Calculated properties

TM predicts that YNi$_4$Sb$_2$ (space group P4$_2$/mnm) has a mean density of states in a window of roughly ±0.4 eV centred on E$_F$ of 0.801 states/eV per atom. DFT (LDA) gives CaPtH4(100) (space group Immm) (11.6 Å thick) an E$_{vac}$ − E$_{CBM}$ of 4.2 eV. mTASK predicts that the (110) surface of Sc2Zr2O7 (space group C2/m) (10.6 Å film) has an E$_{vac}$ − E$_{CBM}$ of 1.2 eV. r²SCAN+D4 gives Hg$_3$Zn$_2$Te$_5$ (11$\bar{2}$0) (space group R3m) (9.0 Å film) an ionization potential of 5.3 eV. r²SCAN+SOC predicts that BaPdP (11$\bar{2}$0) (space group P6$_3$/mmc) (10.4 Å film) has a work function φ of 3.1 eV. DFT-PBEsol predicts that La$_3$Ru$_2$Cu$_4$ (space group C2/m) has a calculated E$_g$ of 0.0 eV. DFT-PBEsol predicts that the (110) surface of RhSbO4 (space group I41md) (11.6 Å film) has a calculated E$_g$ of 0.3 eV. HSE06+D3(BJ) predicts that a 2D form of VSe$_2$H (space group R3m) (2 layers) has an ionization potential of 5.8 eV. rev-vdW-DF2 predicts that magnesium at the niobium position in Cr3Si-type triniobium aluminide (1 in 24) (remark: doubtful: it includes the strain energy of another functional's geometry) has an energy of substitution of 0.5 eV. DFT-r2SCAN gives the (010) surface of alpha-OsP4 (space group P21/c) (9.3 Å film) a specific surface energy of 1.6 J/m2. DFT-PBEsol gives a (11$\bar{2}$0)-oriented slab of IrCo$_2$Ni (about 8 Å thick, with Pt for the outermost Co) (remark: doubtful: the cells may differ in a second way, such as a distortion that only some of them made, so their differences needn't come from the stated change) a work function φ of 5.0 eV. HISS gives GaAl$_2$N$_2$P (11$\bar{2}$0) (space group P3m1) (6.7 Å film) an E$_{vac}$ − E$_{CBM}$ of 3.4 eV. DFT-r2SCAN predicts that nickel at the ruthenium position in VMnRuZn (space group F$\bar{4}$3m) (1 in 8) (remark: doubtful) has a mean density of states in a window of roughly ±0.4 eV centred on E$_F$ of 0.635 states/eV per atom, an electron spin polarization in an energy window around E$_F$ of -34.06 %, a net μ$_{spin}$ per cell of 15.99 μB and a maximum site-projected spin moment of 3.415 μB. PET-OMat-S (machine-learned potential) gives Ca$_2$HfIr$_3$ (space group P6$_3$/mmc) a Voigt–Reuss–Hill shear modulus of 48.46 GPa, a Hill-averaged Young's modulus of 129.5 GPa, an elastic constant C$_{11}$ of 213.5 GPa, an elastic constant C$_{12}$ of 87.34 GPa, an elastic constant C$_{13}$ of 86.41 GPa and an elastic constant C$_{33}$ of 238.6 GPa. DFT-r2SCAN predicts that Au$_2$InSn (100) (space group Pmmn) (6.4 Å film) has a specific surface energy of 0.8 J/m2. DFT-PBEsol gives Mg$_2$Au$_4$CuSn (space group R$\bar{3}$m) a mean density of states in a window of roughly ±0.4 eV centred on E$_F$ of 0.285 states/eV per atom.